DFT results

Q: What does DFT-HSE06 give for a (10-11) slab of rhombohedral AlP3 (#166) (10.2 Å film)?
A: The electron affinity is 3.9 eV.

Q: What does BLYP give for a (110) film of NbPdZn2 (about 8 Å thick (on the ordered crystal's own axes), with W for the outermost Nb)?
A: The work function is 3.7 eV.